Calculated properties

| Compound | Symmetry | Case | Theory | Remark | Isotropic hyperfine constant a_iso of ¹³⁹La [MHz] | Anisotropic HF constant b of ¹³⁹La (defined by A∥ = a + 2b) [MHz] |
|---|---|---|---|---|---|---|
| hexagonal lanthanum(III) oxide | P-3m1 | N-vacancy pair (NO–VLa), charge +1, spin 1/2, on the O site with 4 La at a mean 2.39 Å, about C1 symmetry, nucleus: La with 7 O at 2.30 to 2.78 Å, 3.73 Å from the atom with the most spin | PBEsol on HSE06 geometries | the isotropic part lacks core polarization | 23.0 | 2.99 |